- BaTaO2N (P4/mmm): r2SCAN cell volume per atom 13.8 Å³ per atom
- Sr4OBr6 (P6_3mc), T = 300 K: r2SCAN+rVV10 phonon frequency below which 50% of the heat is carried for a grain size of 100 nm 34 cm⁻¹, phonon frequency below which 90% of the heat is carried for a grain size of 100 nm 120 cm⁻¹
- Ti2GeSi3 (Pmmn): r2SCAN Drude plasma frequency 3.0 eV, root-mean-square Fermi velocity 0.47 ×10⁶ m/s, logarithmic average phonon frequency ω_log 30 meV, ħω̄_2 34 meV, electron-phonon coupling constant λ times mean square phonon energy 200 meV², phonon energy ħω where cumulative λ(ω) reaches λ/2 35 meV
- Cd3BeTe4 (P-43m), T = 300 K: r2SCAN+rVV10 cubic anharmonic force as a percentage of the harmonic force at classical thermal displacements 22, 4ph percentage of the scattering rate of heat-carrying modes 22, wave-like tunneling share of κ_L in percent 2
- Sr3MgGeN4 (Pnna): r2SCAN shortest Ge–N distance 1.90 Å, shortest Mg–N distance 2.08 Å, shortest Sr–N distance 2.59 Å
- Hf5Si4 (P41212), at 300 K: r2SCAN 50% thermal conductivity accumulation frequency 53 cm⁻¹, 90% thermal conductivity accumulation frequency 78 cm⁻¹
- La2(SeO4)3 (R-3c): HSE06 ion-clamped dielectric constant 2.33, refractive index n 1.52, linear birefringence 0.018, reflectance in the transparent region below the gap 0.043, electronic dipole polarizability 27.4 Å³ per formula unit
- AlVSbO6 (P4_2nm): r2SCAN+U rms thermal displacement of Al atoms parallel to c at 298 K 0.053 Å, 298 K rms displacement ⟨u_⊥c²⟩^(1/2) of aluminum atoms 0.059 Å, rms thermal displacement of V atoms parallel to c at 298 K 0.049 Å, 298 K rms displacement ⟨u_⊥c²⟩^(1/2) of vanadium atoms 0.056 Å, rms thermal displacement of Sb atoms parallel to c at 298 K 0.045 Å, 298 K rms displacement ⟨u_⊥c²⟩^(1/2) of antimony atoms 0.049 Å
- SrVMoO6 (P1): r2SCAN+U and HSE06 (remark: signs depend on the cell's orientation) piezoelectric coefficient e31 0.21 C/m2, piezoelectric coefficient e32 0.06 C/m2, piezoelectric coefficient e33 -0.03 C/m2, piezoelectric coefficient e34 -0.01 C/m2, piezoelectric coefficient e35 -0.01 C/m2, piezoelectric coefficient e36 -0.02 C/m2
- TlV3O6(SeO3)2 (P6_3), T = 300 K: r2SCAN+rVV10 κ_L along a in a single 100 nm grain 1.4 W/m-K, b-axis κ_ph within one 100 nm crystallite 1.4 W/m-K, c-axis lattice thermal conductivity of a single 100 nm grain 0.51 W/m-K
- PO2F (P2_12_12_1), electron transport: HSE06 + spin-orbit coupling Seebeck coefficient at 300 K and a carrier concentration of 1e+18 cm⁻³ -422 μV/K, Seebeck coefficient at 300 K and a carrier concentration of 1e+19 cm⁻³ -230 μV/K, Seebeck coefficient at 300 K and a carrier concentration of 1e+20 cm⁻³ -78 μV/K
- Mg3Ni3MnO8 (R-3m), at 600 K: r2SCAN+U cubic anharmonic force as a percentage of the harmonic force at classical thermal displacements 21, 4ph percentage of the scattering rate of heat-carrying modes 7, wave-like tunneling share of κ_L in percent 12
- orthorhombic SrSnO3 (Pnma), T = 600 K: r2SCAN median mean free path of heat-carrying phonons 11 nm, median group velocity of heat-carrying phonons 3.2 km s⁻¹, median τ of heat-carrying phonons 3.7 ps
- Ga2TeSeS (Cc): r2SCAN+rVV10 mean force-constant self-term for Ga 154 N/m, mean force-constant self-term for Te 128 N/m, mean force-constant self-term for Se 126 N/m, mean force-constant self-term for S 134 N/m
- YRu4Sn6 (I-42m): r2SCAN (remark: without LO-TO splitting) highest optical phonon frequency at Γ 260 cm⁻¹
- NaNiIO6 (P312): r2SCAN frequency of the strongest IR mode 524 cm⁻¹, intensity of the strongest IR band 2392 km/mol, total infrared intensity 3944 km/mol, wavenumber of the highest-lying longitudinal polar phonon 729 cm⁻¹
- SrMg2O3 (Immm), T = 300 K: r2SCAN κ_L along a in a single 100 nm grain 8.4 W/m-K, b-axis κ_ph within one 100 nm crystallite 8.6 W/m-K, c-axis lattice thermal conductivity of a single 100 nm grain 5.1 W/m-K
- Al2S3 (R-3c), hole carriers: HSE06 + spin-orbit coupling Seebeck coefficient at 300 K and a carrier concentration of 1e+18 cm⁻³ 610 μV/K, Seebeck coefficient at 300 K and a carrier concentration of 1e+19 cm⁻³ 412 μV/K, Seebeck coefficient at 300 K and a carrier concentration of 1e+20 cm⁻³ 220 μV/K, Seebeck coefficient at 300 K and a carrier concentration of 1e+21 cm⁻³ 72 μV/K
- NaBeSb (P6_3/mmc), hole carriers: HSE06 + spin-orbit coupling highest power factor normalised by the relaxation time at 300 K 5.5 ×10¹⁰ W/(m K² s), highest power factor normalised by the relaxation time at 600 K 19 ×10¹⁰ W/(m K² s), highest power factor normalised by the relaxation time at 900 K 48 ×10¹⁰ W/(m K² s)
- BaMg4Ge3 (P4/mmm): HSE06 + spin-orbit coupling S (undoped, 300 K) 36 μV/K, S (undoped, 600 K) 37 μV/K, S (undoped, 900 K) 31 μV/K
- monoclinic Li2TiO3, electron transport: HSE06 + spin-orbit coupling Seebeck coefficient at 600 K and a carrier concentration of 1e+18 cm⁻³ -751 μV/K, Seebeck coefficient at 600 K and a carrier concentration of 1e+19 cm⁻³ -553 μV/K, Seebeck coefficient at 600 K and a carrier concentration of 1e+20 cm⁻³ -356 μV/K, Seebeck coefficient at 600 K and a carrier concentration of 1e+21 cm⁻³ -170 μV/K
- Pt5ZnP (P4/mmm): r2SCAN mean force-constant self-term for Pt 178 N/m, mean force-constant self-term for Zn 70 N/m, mean force-constant self-term for P 165 N/m
- YB3O6 (Ibam): r2SCAN shortest B–O distance 1.33 Å, shortest Y–O distance 2.38 Å
- MgScCrS4 (Imma): r2SCAN 1D u_rms(Mg) at 0 K 0.057 Å, 1D u_rms(Sc) at 0 K 0.048 Å, 1D u_rms(Cr) at 0 K 0.043 Å, 1D u_rms(S) at 0 K 0.050 Å